Simulation summary

Within RPBE on r²SCAN geometries, migration of the Si interstitial in Nb in Im-3m (remark: the same calculation in r2SCAN missed its lab check) is found to have an energy of the highest transition state relative to the substitutional impurity of 2.79 eV.
Within r²SCAN+rVV10, pentakis(dimethylamido)tantalum adsorbed on a full inhibitor layer of aniline (bound by aniline → C6H6N* + ½ H2; 2.0 per nm²) on clean (110) facet of W (slab cell with a surface area of 1.48 nm²) is found to have a shortest H···H distance between the molecule and an inhibitor of 2.05 Å, a height of the precursor Ta atom above the topmost heavy atom of the undisturbed layer of 3.5 Å and a sum of the Bader net atomic charges over the adsorbed molecule of -0.05 e.
BaRhIn2 in Cmcm (at the r2SCAN equilibrium geometry, lattice constants ordered a < c < b) was studied in HSE06, where its specific Sharvin conductance, (111) plane equals 0.412 ×10¹⁵ S/m².
Substitutional As on the O site (As_O) in beta-Ga2O3 in C2/m (O sublattice position coordinated by 4 Ga atoms, mean separation 2.01 Å, total spin magnetization 0 μB (charge state +5), 1 μB (charge state +4)) was studied in r²SCAN (remark: it has rearranged away from the named sites; the same atoms are lower as another defect; one charge is never the lowest (negative U); an unsure charge correction; such values missed their lab check), where its energy released on relaxing charge state +5 from the equilibrium geometry of charge state +4 to its own equals 1.77 eV, its Huang–Rhys factor for lattice relaxation after the charge-state change +4 → +5, evaluated in charge state +5 equals 42, its effective vibrational energy ħΩ of the charge +5 state along the +5/+4 configuration coordinate equals 38 meV and its effective vibrational energy ħΩ of the charge +4 state along the +5/+4 configuration coordinate equals 29 meV.
Within r²SCAN, Ru self-diffusion along the (11-22)[1-100] symmetric tilt grain boundary in hcp Ru (remark: this method missed its lab check) is found to have an Em^vac along [1-100] for Ru of 1.83 eV, an Em^vac along [11-2-3] for Ru of 1.08 eV, a self-interstitial migration barrier along [1-100] (Ru) of 1.88 eV and a self-interstitial migration barrier along [11-2-3] (Ru) of 0.36 eV.
the aqueous cleavage of the Si-Si bond of SiH-Si at a corner of a ten-atom cage cut from silicon and capped with H, as on a (111) face (a cluster model of silicon) by F⁻ (3 further explicit waters, etchant at 1 mol/L, associative path) was studied in ωB97M-V/SMD//B3LYP-D4 (remark: this method missed its lab check; the change with temperature is unreliable), where its overall free-energy barrier ΔG‡ (80 °C, largest climb from the reactants or any earlier minimum) equals 114.5 kJ/mol and its decadic logarithm of the Eyring–Polanyi rate per bond in s⁻¹ at 80 °C with etchant at 1 mol dm⁻³ equals -4.1.
Within DD-PBE0, interstitial O in amorphous InGaZnO4 of low density (5.24 g/cm³) (at a site where it rests at charge 0 as a peroxide ion, with O bonded to Ga at 1.86 Å, In at 2.18 Å, and O bonded to Zn at 2.02 Å, In at 2.18 Å) (remark: a learned potential made the glass; not checked against measurements, and a related check on crystals missed; one site in one model) is found to have a (0/2−) transition level below the conduction band of 1.39 eV and a (0/2−) transition level above the valence band of 2.33 eV.
The reaction N-H* + Ru(EtCp)(NC4H4) → N-Ru(EtCp)* + pyrrole (Ru(EtCp)(NC4H4) = (ethylcyclopentadienyl)(pyrrolyl)ruthenium) at a full inhibitor layer of acetic acid (bound by AcOH + NH2* → C2H3O2* + NH3; 4.3 per nm²) on amorphous Si3N4 with surface densities of 4.3 NH2 and 4.3 NH per nm² (10 Pa gas pressure, 1.16 nm² cell) was studied in transition-state theory on r²SCAN+rVV10 (remark: not checked against measurements; its edge-sharing tetrahedra may be unusually reactive; one patch of a glass that a learned potential made; the slab has a lower form; with estimated vibrations), where its log10 of the site-normalized net reaction rate in s⁻¹ at 150 °C, with competing channels neglected equals -18.5, its log10 of the site-normalized net reaction rate in s⁻¹ at 250 °C, with competing channels neglected equals -14.8 and its log10 of the site-normalized net reaction rate in s⁻¹ at 350 °C, with competing channels neglected equals -12.7.
An O atom (bonded to C and Hf, and to Al of the surface; O-C 1.42 Å, O-Hf 2.33 Å, O-surface Al 1.85 Å) of intact adsorbed Hf(OMe)4 on amorphous Al2O3 with 7.2 OH groups/nm² (0.90 nm⁻² coverage) was studied in PBEsol ΔSCF on r²SCAN+rVV10 geometries (remark: not checked against measurements; one small patch, and a learned potential made the glass; the surface is metastable, as it has a lower form; partly dissociated, with a bond stretched by over 18%; a bond of the surface opens), where its O 1s CLS vs. the central O of C–O–Hf in gaseous Hf(OMe)4 equals -0.37 eV.
the reaction BH2* → BH* + H* on Mo(110) was studied in r²SCAN+rVV10//rev-vdW-DF2 (remark: not checked against measurements), where its energy change of the surface reaction, each species adsorbed on its own equals 0.04 eV.
Within r²SCAN+rVV10//rev-vdW-DF2, the reaction CHCHCHO* + O* → CCHCHO* + OH* on Cu(111) (remark: not checked against measurements) is found to have an energy change of the surface reaction, each species adsorbed on its own of -0.21 eV.
Within PBEsol ΔSCF on HSE06 geometries, an Al atom (bonded to 3 O at 1.78 to 1.83 Å and 1 Hf at 3.04 Å; 1.6 Å from the defect's centre; 0.2 Å into the amorphous HfO2 from the interface) at an O vacancy (charge 0; 1.7 Å into the amorphous HfO2 from the interface) in a stack of amorphous HfO2 on amorphous Al2O3 (remark: atoms' shifts narrowly missed their lab check; one small model of the interface; the frozen core made Al's shifts 12% off in test molecules; the band offset between the layers probably has the wrong sign) is found to have an Al 2p binding energy shift relative to the average inside the defect-free amorphous Al2O3 of -0.69 eV, an initial-state contribution to the Al 2p core-level shift relative to the mean line position inside defect-free amorphous Al2O3 of 0.18 eV and a screening contribution to the Al 2p binding-energy shift with respect to the average inside the a-Al2O3 without the defect of -0.87 eV.
The reaction O-[C3H9Si]* + HfCl4 → O-HfCl3* + [C3H9Si]Cl at a full inhibitor layer of (dimethylamino)trimethylsilane (bound by SiMe3(NMe2) + H* → SiC3H9* + C2H7N; 3.4 per nm²) on amorphous TiO2 with 4.1 OH/nm² (10 Pa gas pressure, 1.46 nm² cell) was studied in transition-state theory on rev-vdW-DF2//r²SCAN+rVV10 (remark: not checked against measurements; from a constrained structure, not a true saddle; includes a rearrangement of the surface; one patch of a glass that a learned potential made; the top may be a constrained point on the way into the layer; with estimated vibrations), where its log10 of the site-normalized net reaction rate in s⁻¹ at 150 °C, with competing channels neglected equals -4.3, its log10 of the site-normalized net reaction rate in s⁻¹ at 250 °C, with competing channels neglected equals -3.6 and its log10 of the site-normalized net reaction rate in s⁻¹ at 350 °C, with competing channels neglected equals -3.1.
Substitutional Ge on the Si site (Ge_Si) in RhSi in Pnma was studied in r²SCAN (remark: not checked against measurements), where its relative formation energy of Ge (most stable site = 0) under extreme Rh-rich conditions, at which a native defect forms at no energy cost equals 0.00 eV, its relative formation energy of Ge (most stable site = 0) under extreme Si-rich conditions, at which a native defect forms at no energy cost equals 0.21 eV and its E_f − E_f,min for Ge sites at mid-range chemical potentials equals 0.00 eV.
Within r²SCAN+rVV10, the reaction Hf(MeCp)2Me(OMe) → Hf(MeCp)2(OMe)* + Me* (Hf(MeCp)2Me(OMe) = methoxo(methyl)bis(methylcyclopentadienyl)hafnium) on hydroxylated m-ZrO2(-111), bridging OH coverage 4.5 nm⁻² (slab cell with a surface area of 1.33 nm²) is found to have a Bader charge of the reacting Zr atom at the transition state of 2.63 e, a Bader charge of the reacting O atom at the transition state of -1.30 e, a Bader charge of the reacting Hf atom at the transition state of 2.33 e and a Bader charge of the reacting C atom at the transition state of -0.56 e.
Within r²SCAN, an O vacancy (charge +1; the missing O was bonded to 1 In and 2 Ga; nearest metals Ga at 1.8 Å, Ga at 1.9 Å, In at 2.7 Å, Zn at 3.4 Å and In at 3.5 Å) in amorphous In-Ga-Zn oxide (In:Ga:Zn = 1:3:2) (remark: not checked against measurements; a learned potential made the glass; this form is never the stable one in HSE06) is found to have an RMS field spread σB of the whole In, Ga and H EPR hyperfine pattern about its center of gravity of 46.5 mT, a residual In, Ga and H hyperfine-induced ESR width without the dominant nucleus (SD of the full spectrum about its centre) of 32.8 mT and a participation ratio (PR) of the spin density as a fraction of a roughly 170-atom cell of 0.053.
Nb,N-codoped polar orthorhombic Hf0.5Zr0.5O2 (Pca2₁) with Nb on 12.5% of cation sites and N on 6.25% of anion sites (fully relaxed, one Hf14Zr14Nb4O60N4 special quasirandom structure (SQS), single-domain, x_1 along the long axis and x_3 along P, with P referenced to fluorite) was studied in r²SCAN (remark: not checked against measurements), where its d33 equals -0.9 pm/V, its d31 equals -5.6 pm/V, its d32 equals -2.6 pm/V, its d15 equals -5.2 pm/V, its d24 equals 8.8 pm/V and its thin-film piezoelectric coefficient d33,f along c, substrate-clamped equals -3.20 pm/V.
VRh3 in Pm-3m (orientation-averaged, single crystal, diffuse surface scattering (p = 0)) was studied in r²SCAN + a Boltzmann size-effect model (remark: not checked against measurements; its bulk resistivity comes from a calculation that missed its lab check), where its ρ_film (5 nm, 295 K) equals 19.3 μΩ cm, its ρ_film (10 nm, 295 K) equals 14.9 μΩ cm, its ρ_film (20 nm, 295 K) equals 12.6 μΩ cm and its ρ_film (50 nm, 295 K) equals 11.1 μΩ cm.
the substitution step from [NbO(OH)3(H2O)2] + HF to [NbOF(OH)2(H2O)2] + H2O in water was studied in ωB97M-V/C-PCM//B3LYP-D4 with no outer waters (remark: not checked against measurements, and ωB97M-V/SMD's mean absolute error on binding constants is 8.1 log units), where its log K at 25 °C equals 9.9.
the transition state of the gas-phase reaction Hf(CH3O)3Cp + Si(OH)(NH2)3 → Hf(OSi(NH2)3)(CH3O)3 + CpH (singlet path; second reactant: a molecular model of a silanol on nitride; surface modeled: silicon nitride) was studied in ωB97X-D3(BJ) (remark: another of the model's groups binds in the highest saddle, which may lie too low), where its modulus of the imaginary frequency ω‡ equals 1280 cm⁻¹, its internuclear distance R(Hf–N) of the additional bond between the two reactant fragments equals 2.45 Å, its Hf-N Mayer bond order (extra bond between the reactants) equals 0.35 and its net Hirshfeld charge on the first reactant moiety equals -0.11 e.
Within RPBE//rev-vdW-DF2, CH3N(CH3)NH/ε-TaN(10-11) (N-terminated surface) (remark: the same calculation in rev-vdW-DF2 missed its lab check) is found to have a formation energy (gas-phase references: CH4, NH3, H2) of 2.68 eV.
Within LAK on r²SCAN geometries, the Fd-3m germanium host with bismuth impurities at 3.12% occupancy of the Ge site (1.4×10²¹ cm⁻³) (periodic charge-neutral doping, pristine r2SCAN lattice constants, SOC not included, using the L-valley conduction band edge) (remark: not checked against measurements) is found to have an impurity potential seen by electrons 0.03 eV from EC at a crystal momentum transfer of 1.11 Å⁻¹ (rms matrix element × V_cell) of 55 eV Å³.
the gas-phase reaction HfCl4 + B(OH)(OSiH3)2 → Hf(OB(OSiH3)2)Cl3 + HCl (second reactant: a molecular model of boron's hydroxyl; surface modeled: silica) was studied in ωB97M-V//ωB97X-D3(BJ) (remark: another of the model's groups binds in the highest saddle, which may lie too low), where its κ_Eckart (highest TS, 100 °C) equals 1, its κ_Eckart (highest TS, 200 °C) equals 1, its κ_Eckart (highest TS, 300 °C) equals 1 and its κ_Eckart (highest TS, 400 °C) equals 1.
Within HSE06 (partly with r²SCAN force constants) + T-matrix and Boltzmann transport, Pb on Al's site in wurtzite AlN in P63mc (charge +1, no free-carrier scattering, 1e20 defects/cm³, averaged over directions) (remark: the same calculation in r2SCAN missed its lab check on dopants that give free carriers; the defect's scattering is probably a little low; from a small supercell, whose images affect the defect strongly) is found to have a lattice thermal conductivity suppression (1 − κL/κL,0) at 300 K of 66 % and an increase in inverse thermal conductivity at 300 K of 5.7 m K/kW.